Calculated properties

SnB2O3F2 (P31m, #157) | HSE06 | formation energy -2.45 eV/atom
SnGa2MgO6 (R3, #146) | rSCAN (remark: doubtful: it includes the strain energy of another functional's geometry) | formation energy -2.23 eV/atom